With LAK on r2SCAN geometries, we obtain for an O atom (bonded to 2 In and 1 Zn; to 2 In and 2 Zn without the defect; 3.07 Å from the defect) at an O vacancy (charge 0; the missing O was bonded to 1 In, 1 Ga and 2 Zn; nearest metals Ga at 1.7 Å, Zn at 1.8 Å, Zn at 2.3 Å, In at 2.4 Å and Zn at 3.2 Å) in InGaZnO4 with an amorphous structure (remark: such values missed their lab check; a learned potential made the glass) an electric quadrupole coupling constant C_Q of the O-17 nucleus of 4.50 MHz.
Calculations on a Cl atom (in Cl3HMoO; bonded to Mo; one of 3 alike) of the adsorbed product of the step O-MoCl4* + H2O → O-MoCl3(OH)* + HCl (earlier: MoCl5 binds at O-H and loses Cl as HCl) on hydroxylated α-Al2O3(0001) slab carrying 15.3 bridging OH groups per square nanometer of surface (surface coverage 0.73 nm⁻²) with HSE06 ΔSCF on r2SCAN+rVV10 geometries (remark: its lab check passed, but had no case like this; the product may have lower forms) yield a Cl 2p3/2 core ionization energy (relative to the vacuum level of the surface with no adsorbate, calibrated using one experimental peak) of 202.80 eV.
With transition-state theory on r2SCAN+rVV10, we obtain for the reaction Ru(chd)(CO)3 → Ru(chd)(CO)2* + CO (Ru(chd)(CO)3 = tricarbonyl(1,3-cyclohexadiene)ruthenium) at a full inhibitor layer of bis(dimethylamino)dimethylsilane (bound by SiMe2(NMe2)2 + H* → SiC4H12N* + C2H7N; 2.1 per nm²) on amorphous SiO2 surface bearing 4.1 OH groups per nm² (surface cell area 1.45 nm², p = 10 Pa) (remark: not checked against measurements; one patch of a glass that a learned potential made; the slab has a lower form; with estimated vibrations) a log10(net TOF / s⁻¹) at 150 °C, without competing reactions of -18.7, a log10(net TOF / s⁻¹) at 250 °C, without competing reactions of -15.2 and a log10(net TOF / s⁻¹) at 350 °C, without competing reactions of -12.7.
Calculations on the reaction Co(acac)2(g) + 2 SiH4(g) → CoSi2(s) + 3 C2H2(g) + 4 CO(g) + 8 H2(g) (acac: acetylacetonate) with rev-vdW-DF2 (remark: this method missed its lab check, putting depositions too far uphill) yield a reaction energy (electronic) of 11.34 eV, a free energy change of the reaction at 200 °C, 1 bar of each gas of 1.87 eV, a free energy change of the reaction at 300 °C, 1 bar of each gas of 0.21 eV and a free energy change of the reaction at 400 °C, 1 bar of each gas of -1.47 eV.